Computed values

formula; symmetry; theory; remark; result
Ag₇Mg₂Sr₃; R-3m; r2SCAN meta-GGA; metallic, and in good metals electrons carry most of the heat; "B/G 3.10; P-wave velocity VP 3.41 km/s; vt 1.62 km/s; Debye velocity 1.82 km/s; Debye temp. 190 K; amorphous limit of the lattice thermal conductivity 0.45 W m⁻¹ K⁻¹"
BiLaBa₂O₆; P2₁/c; r2SCAN meta-GGA; -; energy separation ΔE to the next valence band 0.00 eV
Zr₅Hf₂Sc₂; C2/m; r2SCAN meta-GGA; -; "avg. Bader vol. (Sc) 14.4 Å^3; avg. Bader vol. (Hf) 25.3 Å^3; avg. Bader vol. (Zr) 26.1 Å^3"
scheelite-type ZnSrF₄; -; r2SCAN meta-GGA; -; "mh (∥ ab) 12 m_e; hole effective mass along c 9.1 m_e"
AlNiMg; Imma; r2SCAN meta-GGA; -; "N_3d(EF) of Ni in states/(eV·Ni atom) 0.39; N_3p(EF) of Al in states/(eV·Al atom) 0.37"
Ca₂Rb₂CsF₇; I4/mmm; r2SCAN meta-GGA; -; "principal EFG component Vzz at the Cs site 1.04 ×10²¹ V/m²; asymmetry parameter of the electric field gradient at Cs 0.00; size of the Cs NMR quadrupolar coupling CQ 0.086 MHz; highest NQR transition frequency for Cs 0.018 MHz; principal EFG component Vzz at the Rb site -3.49 ×10²¹ V/m²; asymmetry parameter of the electric field gradient at Rb 0.00"
SnAl₂Y; P4/mmm; r2SCAN meta-GGA; metallic, and in good metals electrons carry most of the heat; "B/G 2.51; P-wave velocity VP 4.59 km/s; vt 2.34 km/s; Debye velocity 2.62 km/s; Debye temp. 281 K; amorphous limit of the lattice thermal conductivity 0.67 W m⁻¹ K⁻¹"
MgNa₆Br₆Cl₂; Fm-3m; r2SCAN + spin-orbit coupling; -; "valence-band spin-splitting energy 0.00 meV; linear-in-k valence-band spin-splitting parameter 0.00 eV Å; conduction-band spin splitting Δc 0.00 meV; CB spin-splitting coefficient α 0.00 eV Å"
CaNiBi2; P4/nmm; r2SCAN+rVV10; -; ΔEf -0.42 eV/atom
CsCl-type AuEr; -; r2SCAN meta-GGA; -; "absorptive part of the interband relative permittivity at 0.5 eV 41; absorptive part of the interband relative permittivity at 0.75 eV 42; absorptive part of the interband relative permittivity at 1 eV 41; absorptive part of the interband relative permittivity at 1.25 eV 17; absorptive part of the interband relative permittivity at 1.5 eV 7.7; absorptive part of the interband relative permittivity at 2 eV 4.9"
Cu5In2S7; C2; r2SCAN meta-GGA; -; elastic stiffness C46 -1.2 GPa
ScHfZrAl; Pmmm; r2SCAN meta-GGA; -; "DOS(EF) (with SOC) 0.89 per eV per atom; cohesive energy Ec including the spin-orbit interaction 5.04 eV/atom"
Sn₂NiMg₂; I4₁/amd; r2SCAN meta-GGA; -; "N_3d(EF) of Ni in states/(eV·Ni atom) 0.42; N_5s(EF) of Sn in states/(eV·Sn atom) 0.061; N_5p(EF) of Sn in states/(eV·Sn atom) 0.57"
AlAu₂Ag₅; Pbam; r2SCAN meta-GGA; -; average interband dielectric loss factor ε″ over the 800–2500 nm band 35
CoCaSi₂; P2₁/m; r2SCAN meta-GGA; -; "principal EFG component Vzz at the Ca site 0.79 ×10²¹ V/m²; asymmetry parameter of the electric field gradient at Ca 0.45; size of the Ca NMR quadrupolar coupling CQ 0.777 MHz; highest NQR transition frequency for Ca 0.163 MHz; principal EFG component Vzz at the Co site 3.70 ×10²¹ V/m²; asymmetry parameter of the electric field gradient at Co 0.98"
Pr(NH₂SO₃)₃·2H₂O; P-1; HSE06 hybrid DFT; 4f levels left out; theoretical direct gap Eg^dir 7.46 eV
CaCs₆F₈; R-3; r2SCAN meta-GGA; -; "n-type DOS effective mass 0.59 m_e; effective conduction band density of states (300 K) 1.1e+19 cm⁻³; E_CB2 − E_CB1 0.89 eV; mh* 26 m_e; density of states effective mass of holes 15 m_e; Nv at room temperature 1.4e+21 cm⁻³"
TcTa; Pm-3m; r2SCAN meta-GGA; -; "bare plasma frequency ωpl 5.41 eV; vF,rms 9.20 ×10⁵ m/s; electrical resistivity times electron MFP 15.4 ×10⁻¹⁶ Ω m²"
C₁₄H₈ClCuN₅O₄; Cc; r2SCAN+rVV10; -; "n-type DOS effective mass 17 m_e; effective conduction band density of states (300 K) 1.8e+21 cm⁻³; splitting between the lowest CB and the next like-spin CB 0.00 eV; energy offset to the CBM of the other spin channel 1.05 eV; mh* 25 m_e; density of states effective mass of holes 14 m_e"
VMnO₄; Cmcm; r2SCAN+U; -; "antiferromagnetic transition temperature 57 K; magnetic transition temperature (MFA) 99 K; Curie–Weiss θ 41 K; magnon energy bandwidth 23 meV; spin-wave velocity vsw (maximum) 2.8 km/s; lowest magnon velocity 1.4 km/s"
Ca₃Se₂S; Immm; r2SCAN+rVV10; -; "mh* along a 0.50 m_e; hole effective mass along c 0.84 m_e; effective mass of holes in the b direction 0.98 m_e"
PtMgSr; P4/nmm; r2SCAN meta-GGA; -; "size of the Mg NMR quadrupolar coupling CQ 1.19 MHz; highest NQR transition frequency for Mg 0.356 MHz"
Bi₂Li₄O₅; P-1; r2SCAN meta-GGA; -; "energy above the convex hull 29 meV per atom; atomization energy per atom 3.97 eV/atom; ρ 6.15 g/cm³; heat of formation with spin-orbit effects included -1.628 eV/atom"
ScLaGe₂; Pnma; r2SCAN meta-GGA; -; density of states at the Fermi level 0.60 per eV per atom
MnCaB₄; Pbam; r2SCAN meta-GGA; -; ρλ along the worst axis 67.9 ×10⁻¹⁶ Ω m²
SrCoAsO₅H; P2₁2₁2₁; r2SCAN+U; -; "principal EFG component Vzz at the As site 2.96 ×10²¹ V/m²; asymmetry parameter of the electric field gradient at As 0.71; size of the As NMR quadrupolar coupling CQ 22.2 MHz; highest NQR transition frequency for As 12.0 MHz"
thorium tritelluride; P2₁/m; r2SCAN+rVV10; -; "elastic stiffness C44 14.3 GPa; elastic stiffness C55 8.3 GPa; elastic stiffness C66 13.3 GPa; elastic stiffness C15 -0.1 GPa; elastic stiffness C25 0.0 GPa; elastic stiffness C35 0.6 GPa"
Pt₂DySi₂; P4/nmm; r2SCAN meta-GGA; -; ρλ along the worst axis 19.7 ×10⁻¹⁶ Ω m²
TiNiIr; P63/mmc; r2SCAN meta-GGA; -; "reflectance (λ = 450 nm) 58 %; reflectance (λ = 550 nm) 54 %; reflectance (λ = 633 nm) 52 %; reflectance (λ = 650 nm) 53 %"
ScSr₃P₃; P2₁/c; r2SCAN+rVV10 shifted to the HSE06 gap; -; "long-wavelength index of refraction 2.59; high-frequency dielectric constant 6.72; refractive index at a wavelength of 589 nm 2.99; birefringence Δn at long wavelengths 0.085; 589 nm birefringence 0.163; direct absorption onset at α = 1 μm⁻¹ 2.36 eV"
C₃H₃NOS₂; P2₁/c; r2SCAN+rVV10; -; me* 3.80 m_e
MgCaBa₄; P4/mmm; r2SCAN meta-GGA; -; "minimum barium–magnesium bond distance d_min 3.78 angstrom; minimum barium–calcium bond distance d_min 4.20 angstrom"